Calculated properties

DFT-r2SCAN gives Zr<sub>4</sub>MgC<sub>3</sub> in P6<sub>3</sub>/mmc, hexagonal a mean atomic volume of 16.2 Å³/atom.
DFT-r2SCAN gives Ga<sub>7</sub>RuB<sub>8</sub>F<sub>32</sub> in P1, triclinic (remark: the magnetic order is undecided) a max. atomic moment of 2.47 μ_B, a magnetisation μ<sub>0M</sub> of 0.05 T and an energy by which FM order is favored over the best competing order of 0.0 meV per magnetic atom.